Simulation summary

Q: What does LDA give for a 2D In$_2$S$_3$ monolayer of the α-In$_2$Se$_3$ structure type (at -4% biaxial strain, in a form with sixfold metals and the middle anion moved along a lattice vector, on the polar form's lattice) (remark: not checked against measurements)?
A: The energy difference ΔE with respect to the polar phase is -161.68 meV per 5-atom cell.

Task: estimate the PBEsol result for a 2D Ga$_2$Se$_3$ monolayer of the α-In$_2$Se$_3$ structure type (in a form with sixfold metals and the middle anion moved along a lattice vector, on its own relaxed lattice) (remark: not checked against measurements).
Answer: energy difference ΔE with respect to the polar phase 111.77 meV per 5-atom cell

Q: What does PBEsol give for an α-phase In$_2$Se$_3$ monolayer (at +2% biaxial strain, in a form with sixfold metals and the middle anion moved along a lattice vector, on the polar form's lattice) (remark: not checked against measurements)?
A: The energy difference ΔE with respect to the polar phase is 51.68 meV per 5-atom cell.

Task: estimate the r2SCAN result for an α-In2Se3-type monolayer of Ga2S3 (at +4% biaxial strain, in a form with sixfold metals and the middle anion moved along a lattice vector, on the polar form's lattice) (remark: not checked against measurements).
Answer: energy difference ΔE with respect to the polar phase -13.82 meV per 5-atom cell